{"compound": "PPtY", "space_group": "P-6m2", "method": "DFT-r2SCAN", "C13 [GPa]": 79.69, "C33 [GPa]": 167.4, "C44 [GPa]": 56.81, "ν (Hill average)": 0.320, "aggregate compressional wave velocity V_P [km s⁻¹]": 4.834, "v_t (polycrystal) [km s⁻¹]": 2.486}
{"compound": "F6S2SiZn3", "space_group": "P-3m1", "method": "HSE06+D3", "atomic volume [Å3/atom]": 16.3}